DFT results

Within r2SCAN+rVV10, the reaction GeH2(g) + Cl* → GeH2Cl* (insertion in a surface bond) at a surface Ge atom next to Ge on Cl/Si(001)-(2×1) (2.36 nm² cell) is found to have a r(Ge-Ge), bond formed, in the product geometry of 2.45 angstrom and a d_Ge-Cl (new bond, final state) of 2.15 angstrom. The reaction Ge-H* + GeCl4 → Ge-GeCl3* + HCl on dimerized Ge(100)-(2×1) surface saturated with one H atom per dimer atom (1.28 nm² cell) was studied in r2SCAN+rVV10, where its length of the new Ge-Ge bond in the product equals 2.44 Å.